Nb₃Mo₃N₄ (#99) by PBEsol+DMFT => largest lasting magnetic moment of any d shell in the paramagnetic regime 0.092 Bohr magnetons, largest unscreened (instantaneous) d-shell local moment 1.727 Bohr magnetons, quasi-particle mass in units of the bare band mass 1.113
Nb₄GaSi (#97) by HSEsol+SOC => volume per atom 16.2 A^3/atom
dolomite CaMgC₂O₆ by PET-OMat-S (machine-learned potential) => lowest zone-center optical phonon frequency (negative if imaginary) 149.3 cm⁻¹
InAl₃P₂SbAs (#8) by AM05 => volume per atom 24.3 A^3/atom
In₃PAs₂ (#186) by DFT (PBEsol) => K_0 58 GPa
Mg4LaZn (P4/mmm) by MACE-MPA-0 (machine-learned potential) (remark: without LO-TO splitting) => maximum zone-center phonon frequency (no LO-TO splitting) 222 cm⁻¹
Sc₂Ti₄C₃ (#12) by WC (remark: doubtful: it includes the strain energy of another functional's geometry) => formation enthalpy -0.61 eV per atom
InGaSSe₂ (#9) by DSH => calculated band gap E_g 3.16 eV
Ta₂Pd₃RhAl₂ (#107) by r2SCAN meta-GGA => formation enthalpy -0.66 eV per atom
NbVB₈ (#12) by CHGNet 0.3.0 (machine-learned potential) => lowest zone-center optical phonon frequency (negative if imaginary) 134.6 cm⁻¹
cuprite Cu₂O, at 4 GPa by HISS => calculated band gap E_g 2.89 eV; vs measured: Cu2O (cuprite, Pn-3m) at ambient pressure: band gap 2.2 eV
Ca2Ga3Si (Cm) by DFT (PBEsol) => longitudinal sound velocity v_l (polycrystalline) 4.791 km/s, polycrystalline transverse sound velocity 2.731 km/s, Debye temperature from elastic constants 331.9 K